{"compound": "Zr", "space_group": "P63/mmc", "system": "Cu on Zr's site at the prismatic ⟨a⟩ edge dislocation, Burgers vector 1/3⟨11-20⟩, line along [0001], glide plane (1-100), one defect per 10.2 Å of line", "method": "RPBE on PBEsol geometries", "remark": "the same calculation in r2SCAN missed its lab check in other metals", "defect–dislocation binding energy, positive for attraction [eV]": 0.92}